Calculated properties

- amorphous SiO2 with 4.1 OH per nm², reaction O-H* + HfCp(NMe2)3 → O-Hf(C5H5)(NMe2)2* + HNMe2 (HfCp(NMe2)3 = (cyclopentadienyl)tris(dimethylamido)hafnium) at a full inhibitor layer of CF3COOH (bound by CF3COOH + OH* → C2O2F3* + H2O; 3.4 per nm²), 1.45 nm² cell, gas at 10 Pa: transition-state theory on rev-vdW-DF2//r2SCAN+rVV10 (remark: not checked against measurements; from a constrained structure, not a true saddle; one patch of a glass that a learned potential made; the slab has a lower form; with estimated vibrations) log10 of the net rate per site in s⁻¹, ignoring competing reactions (250 °C) -13.7
- amorphous HfO₂ surface with 6.7 F atoms per nm², MoOCl4 adsorbed, surface cell area 1.19 nm²: r2SCAN+rVV10 (remark: one patch of a glass that a learned potential made; the slab has a lower form) change in the cell's dipole moment on adsorption (positive if its positive end points outward) 0.16 e Å, zero-point correction to the adsorption energy 0.03 eV, harmonic entropy of adsorption (250 °C, 1 bar) -187 J/(mol K)
- bare Ru(10-10) surface, tetrakis(dimethylamido)hafnium adsorbed on a full inhibitor layer of aniline (bound by aniline → C6H6N* + ½ H2; 3.3 per nm²), less one molecule per cell,, supercell area 0.92 nm², p_gas = 10 Pa: transition-state theory on r2SCAN+rVV10 (remark: not checked against measurements; crowded by its periodic images; r2SCAN+rVV10's magnetism here may be an artefact; with estimated vibrations) log10 of the equilibrium fractional coverage by the intact molecule, ignoring reactions (250 °C) -3.2
- bare TiN(100) slab, reaction GaCl3 → GaCl2* + Cl* at a full inhibitor layer of aniline (bound by aniline → C6H6N* + ½ H2; 4.5 per nm²), surface cell area 1.78 nm²: r2SCAN+rVV10 (remark: not checked against measurements; other bonds change too) reaction energy (from the separated reactants to the adsorbed products) -0.37 eV
- bare W(110), tris(methylcyclopentadienyl)yttrium adsorbed on a full inhibitor layer of aniline (bound by aniline → C6H6N* + ½ H2; 2.7 per nm²), less one molecule per cell,, 1.48 nm² cell: optB88-vdW//r2SCAN+rVV10 (remark: not checked against measurements) molecular adsorption energy (negative if bound) -1.40 eV
- bare Cu(111) surface, reaction SiMe2Cl2 → C2H5Cl2Si* + H* (by C-H scission; SiMe2Cl2 = dichlorodimethylsilane), surface cell area 0.88 nm²: r2SCAN+rVV10 (remark: this method missed its lab check on barriers) activation barrier (from the adsorbed state) 1.33 eV, transition-state energy (relative to the separated reactants) 0.79 eV